First-principles data

otherwise H-terminated Si(001)-2×1, band of the scissor of GeH2 bonded to two Si (one mode per cell) at the reacting site before the step Cl* + H* → HCl(g) (with both atoms from the first of two neighbouring top atoms that aren't dimerised (SiH-Cl and GeH-H); each site atom also has an outer H), 2.4 nm² cell by PBEsol => harmonic vibrational frequency 796 cm-1
OH-terminated amorphous SiO2 (4.1 OH nm⁻²), band of the Si-Cl stretch of Cl bonded to Si (mixed with the skeletal bend at SiH bonded to Cl and two O; one mode per cell) at the reacting site after the step O-SiHCl2* + H2O → O-SiHCl(OH)* + HCl (earlier: SiHCl3 binds at O-H and loses Cl as HCl), 1.5 nm² cell by rev-vdW-DF2 (remark: such values missed their lab check in r2SCAN+rVV10; one small patch, and a learned potential made the glass; the product may have lower forms; less sure, as it couples to atoms that were held) => harmonic vibrational frequency 495 cm-1